Computed values

| crystal | space group | system | theory | result |
|---|---|---|---|---|
| tetragonal GaNaSe2 | I4/mcm | - | DFT (PBE) | density 4.364 g/cm³; mean distance to the nearest neighbour 2.653 Å; lattice constant a 7.690 Å; lattice constant c 6.450 Å; mean distance from the Na site to its first shell of neighbours 3.261 Å |
| hexagonal AlCdY3S7 | P63 | -0.75% equibiaxial strain in (0001) | PET-MAD-S 1.6 (machine-learned potential) | volume 21.1 Å³/atom |